Simulation summary

According to CCSD(T)//ωB97X-D3(BJ), the gas-phase oxidative addition PtCl2(CO)2 + HF → PtHCl2F(CO)2 (remark: the same calculation in ωB97M-V missed its lab check on transition metals' reaction enthalpies) has a reaction enthalpy at 298 K of 175.6 kJ/mol.
At the r²SCAN-D4//ωB97X-D3(BJ) level, NiCl2 + GeH4 → NiHCl + GeH3Cl (gas-phase ligand exchange) (remark: not checked against measurements) shows a reaction enthalpy at 298 K of 93.7 kJ/mol.
At the CCSD(T)//ωB97X-D3(BJ) level, SiH2(CH3)2 + AlH3 → SiH3CH3 + AlH2(CH3) (gas-phase ligand exchange) (remark: not checked against measurements) shows a reaction enthalpy at 298 K of -1.3 kJ/mol.
At the PW6B95-D3(BJ)//ωB97X-D3(BJ) level, the vapor-phase exchange reaction of VOCl3 with SiH3N(CH3)2 yielding VO(N(CH3)2)Cl2 + SiH3Cl (remark: not checked against measurements) shows a reaction enthalpy at 298 K of -60.2 kJ/mol.